Computed values

crystal; space group; system; method; result
TaO(PO4) (tantalum oxide phosphate); Imm2; -; DFT-r2SCAN; total magnetic moment per atom 0.00 μ_B/atom
Na4H3(OH); R3m; -; rev-vdW-DF2; cell volume per atom 12.8 Å³ per atom
Cs2SCl5; P4/mmm; gap: G0W0, wavelength: 589, thickness: 500; r2SCAN+rVV10; calculated Kane energy at the minimum direct band gap 0.04 eV
LiSrP; P4/nmm; -; DFT-r2SCAN; total magnetic moment per atom 0.00 μ_B/atom